- the gas-phase protolysis MoCl5 + HBr → MoBrCl4 + HCl: transition-state theory with Eckart tunneling on ωB97M-V//ωB97X-D3(BJ) (remark: this method missed its lab check on rates) log₁₀ of the second-order rate constant (cm³ molecule⁻¹ s⁻¹) in the infinite-pressure limit at 100 °C -17.2, log₁₀ of the second-order rate constant (cm³ molecule⁻¹ s⁻¹) in the infinite-pressure limit at 200 °C -16.4, log₁₀ of the second-order rate constant (cm³ molecule⁻¹ s⁻¹) in the infinite-pressure limit at 300 °C -15.9, log₁₀ of the second-order rate constant (cm³ molecule⁻¹ s⁻¹) in the infinite-pressure limit at 400 °C -15.5
- orthorhombic Sb2Se3 (space group Pnma), Ba on Sb's site, on the 4c site with 6 Se neighbours at a mean 2.95 Å, in the growth that favours it most, with chemical potentials relative to the elements of -5.14 eV for Ba and -0.71 eV for Sb: r2SCAN+rVV10 with HSE06 band edges (remark: not checked against measurements) E_f(q = +1, EF = E_VBM) 0.68 eV, E_f(q = -1, EF = E_VBM) 1.23 eV, ΔHf (EF = E_VBM + Eg/2) 0.53 eV
- vacant Si site near the interface of SiO₂ on 4H-SiC(1-100), 0.2 Å into the 4H-SiC from interface 2, at a site bonded to 3 C + 1 O: HSE (remark: one site in one model; a metastable level; the defect moves or rebonds away from this site; a broken-symmetry spin state; this method missed its lab check) (0/-1) charge transition level above the VBM of 4H-SiC 2.40 eV, 0/-1 charge-transition level with respect to the 4H-SiC CBM, positive below it 0.73 eV, 0/-1 trap level above the valence band edge of amorphous SiO₂ 4.90 eV, CTL (0/-1) depth below the a-SiO₂ CBM 2.57 eV
- amorphous In-Ga-O with In:Ga = 1:2, Ga atom (bonded to 4 O at 1.80 to 1.90 Å) (the highest in coupling of 5 such), defect-free, quenched sample 6: HSE06 on r2SCAN geometries (remark: such values missed their lab check; a learned potential made the glass) ⁷¹Ga quadrupolar coupling constant C_Q 22.8 MHz
- dissociation of adsorbed CH₃CH₂I into adsorbed CH₂CH₂I and H on CH₂CHCHCH₂-precovered Mo(110) (1.8 CH₂CHCHCH₂ per nm²), 1.12 nm² cell: harmonic transition-state theory on RPBE//rev-vdW-DF2 (remark: the layer has a lower arrangement that the search missed; the saddle is mainly another motion than the bond's breaking; further bonds break past the saddle) log10(k1/s⁻¹), forward step, T = 200 °C 10.4, log10(k1/s⁻¹), forward step, T = 300 °C 10.9, log10(k1/s⁻¹), forward step, T = 400 °C 11.2
- rhombohedral perovskite lanthanum aluminate, nitrogen dopant on an oxygen site next to a silicon dopant on an aluminum site, charge 0, C1 symmetry, local vibrational mode: the only one, mainly a stretch of Si-N: r²SCAN fraction of the mode's kinetic energy localized on the defect's N atom 0.75, fraction of the mode's kinetic energy localized on the defect's Si atom 0.07, vibration angle of the defect's N atom with respect to the c-axis 53 degrees
- H₂O adsorbed on Ru(0001) already carrying 2.9 CH₂CHCH₂ adsorbates per square nanometre, 1.02 nm² cell: optB88-vdW//rev-vdW-DF2 (remark: the same calculation in rev-vdW-DF2 missed its lab check on clean surfaces; it binds differently on the clean surface) change in adsorption energy relative to the clean surface (positive = weaker binding) 0.17 eV
- transition state of the gas-phase ligand exchange Ti(CH3)CpCl2 + Al(CH3)3 → Ti(CH3)2CpCl + Al(CH3)2Cl, singlet path, step 2 of 2: ωB97X-D3(BJ) imaginary frequency ν‡ (absolute value) 61 cm^-1, Ti–H distance for the extra bond between the two reactants 2.26 Å, MBO(Ti–H) for the additional bond between reactants 1 and 2 0.14, net charge of the first reactant fragment from Hirshfeld population analysis -0.01 e
- SnS₂-supported SnSSe layer (Se-Sn-S bottom to top) in AbC BcA registry, sites lettered from the bottom, anions in capitals, strained to a common lattice: optB86b-vdW (remark: not checked against measurements) ΔV (top vacuum − bottom vacuum) -286.1 mV, interlayer shear mode of rigid layers 14.9 cm^-1, rigid-layer LBM frequency 29.9 cm^-1
- rutile SnO₂(110) fluorinated to 4.7 bridging and 4.7 terminal F atoms nm⁻², surface Sn atom (bonded to 5 O, and to O of the adsorbate; 1.9 Å below the adsorbate-free surface's top heavy atom) beside reacted MoO2Cl2 (turned into Cl2FMoO2 (with F from the slab, on F and Sn)), coverage 0.78 per nm²: r2SCAN ΔSCF on r2SCAN+rVV10 geometries (remark: its lab check passed, but had no case like this; its calibration, in a metal, may not carry over; other products may be lower) EB(Sn 3d5/2) (adsorbate-free surface E_vac = 0, calibrated to one experimental line) 494.44 eV
- gas-phase dissociative electron attachment e⁻ + Mg(NHMe)(NEtMe) → Mg(NEtMe)⁻ + NHMe: ωB97M-V//ωB97X-D3(BJ) (remark: not checked against measurements) thermochemical reaction threshold ΔE(0 K) 2.09 eV
- ordered AlSb₀.₇₅As₀.₂₅ (space group P-43m, #215), iodine dopant on an antimony site, an ordered alloy: G₀W₀@r2SCAN + r2SCAN+rVV10 relaxation energies (remark: spin-orbit coupling matters here, and is left out; a charge may not be stable; not converged with the cell's size; not checked against measurements) E(2+/+) - E_VBM 1.28 eV, E(+/0) - E_VBM 1.27 eV
- ordered Ga₀.₈₇₅Al₀.₁₂₅As (space group F-43m, #216), iron dopant on a gallium site, an ordered alloy, on the 24g site with 4 As neighbours at a mean 2.46 Å: r²SCAN number of unpaired electrons in the 0 charge state 5, number of unpaired electrons in the -1 charge state 4, Fe local moment for q = 0 (PAW sphere) 3.58 μ_B, Fe local moment for q = -1 (PAW sphere) 3.27 μ_B
- bilayer of WSSe (S-W-Se from the bottom) on WSSe (Se-W-S from the bottom) midway between AbA BcB and AbA CaC stacking, at +4% biaxial strain, sites lettered from the bottom, anions in capitals: rev-vdW-DF2 (remark: not checked against measurements; sensitive to the choice of valence shells) ΔE_tot w.r.t. AbA BcB stacking 19.01 meV per unit cell, spacing of the atomic planes bounding the van der Waals gap 3.071 Å
- ScBr₃ on Al/Sc-terminated Al₃Sc(111) in the presence of preadsorbed scandium (10.3 × 10¹⁴ atoms/cm²), 1.16 nm² cell: rev-vdW-DF2 (remark: this method missed its lab check on clean surfaces; an adsorbed state may be short-lived; it may split as it lands) Ead (negative = bound) -4.28 eV, change in adsorption energy relative to the clean surface (positive = weaker binding) -1.07 eV
- ditantalum nitride (space group P-3m1, #164), freestanding 0.81-nm-diameter nanowire oriented along the [2-1-10] direction, 12 atoms per repeat, as Ta8N4: r²SCAN (remark: not checked against measurements; magnetic here, unlike the bulk, perhaps spuriously) formation energy per atom relative to the parent bulk crystal at 0 K 1.203 eV per atom, (E − E_bulk)/A at 0 K (A the nominal surface area) 2.94 J m-2
- amorphous In-Ga-Zn oxide (In:Ga:Zn = 4:1:1), O atom (bonded to 3 In and 1 Zn; 3.96 Å from the defect) at interstitial H (charge -1; as a hydroxyl; nearest metals In at 2.6 Å, In at 2.7 Å, In at 2.7 Å, In at 3.0 Å and In at 3.1 Å): r²SCAN (remark: such values missed their lab check; a learned potential made the glass; it may ionize in a larger cell; metals trap two of the electrons, and in HSE06 such forms are almost never as stable as charge +1) ¹⁷O C_Q -1.39 MHz, EFG tensor asymmetry 0.45
- amorphous In-Zn-O with In:Zn = 5:1, In atom (neighbours O at 2.06, 2.06 and 2.17 Å; H at 1.85 and 1.94 Å; nearest metal In at 3.25 Å; 1.75 Å from the defect) at an O vacancy holding two H (charge 0; as two H on metals; the missing O was bonded to 3 In; nearest metals In at 1.8 Å, In at 2.3 Å, In at 2.4 Å, In at 3.1 Å and In at 3.3 Å): HSE06 on r2SCAN geometries (remark: such values missed their lab check, which had only other elements; a learned potential made the glass) ¹¹⁵In nuclear quadrupole coupling constant (C_Q) 191 MHz, EFG tensor asymmetry 0.61
- Ge(100)(2×1)-H (one H atop each dimer atom) with 4.7 Br per nm² substituted for H, reaction H(surface) + HBr(g) → Br(surface) + H2(g), 1.28 nm² cell: RPA@PBEsol//r2SCAN+rVV10 (remark: r2SCAN+rVV10 missed its lab check on metals) mean reaction energy between zero coverage and this coverage -0.82 eV
- polar orthorhombic (Pca21) HfO₂ with Sc on 12.5% of the cation sites and compensating vacancies on 3.12% of the O sites, (001) film at 0% biaxial strain, one quasi-random Hf28Sc4O62 cell, single domain, axis 1 the long one and 3 along the polarization as counted from fluorite: GGA-PBEsol (remark: not checked against measurements) second-order elastic constant C11 362 GPa, second-order elastic constant C22 379 GPa, second-order elastic constant C33 379 GPa, second-order elastic constant C23 128 GPa, second-order elastic constant C13 113 GPa, second-order elastic constant C12 144 GPa
- Fe self-adatom on Fe(110): transition-state theory on RPBE (remark: the same calculation in r2SCAN+rVV10 missed its lab check on barriers) k_hop per path along the easiest direction (T = 25 °C) 1.9e+08 s⁻¹, k_hop per path along the easiest direction (T = 100 °C) 1.2e+09 s⁻¹, k_hop per path along the easiest direction (T = 250 °C) 9.7e+09 s⁻¹, k_hop per path along the easiest direction (T = 400 °C) 3.1e+10 s⁻¹
- amorphous multicomponent oxide with In, Ga and Zn cations in a mole ratio of 10:1:1, O atom (bonded to 4 In at 2.13 to 2.28 Å) (the lower in coupling of 2 such), defect-free, quenched sample 6: HSE06 on r2SCAN geometries (remark: such values missed their lab check; a learned potential made the glass) ¹⁷O C_Q -1.91 MHz
- SiI₂* → SiI* + I* on Si/Ti-terminated Ti₅Si₃(0001): optB88-vdW//rev-vdW-DF2 (remark: the same calculation in rev-vdW-DF2 missed its lab check; the program warned about an electronic state; further bonds break past the saddle) reaction barrier measured from the adsorbed reactant 0.97 eV, ETS relative to the gas-phase reactant -2.91 eV
- β-Si₃N₄(0001) with 6.0 × 10¹⁴ NH₂/cm² and 6.0 × 10¹⁴ NH/cm², etch step (*N)2ZrF2 + HF(g) → (*N)ZrF3 + *NH (HF breaking the Zr-N back bond; once the site has reacted with 1 HF; Zr in place of the reacting Si atom; the site also has a dative bond to *NH; the site also has a dative bond to *NH2), 1.50 nm² cell: HSE06-D3(BJ)//r2SCAN+rVV10 (remark: r2SCAN+rVV10 missed its lab check on barriers; a higher saddle may lie on the way; the saddle covers only a later part of the step; the saddle may be that of another motion) activation energy relative to the start of the reaction path 0.41 eV, barrier height relative to the separated reactants -0.45 eV, overall energy barrier (largest rise from any state to a later one) 0.41 eV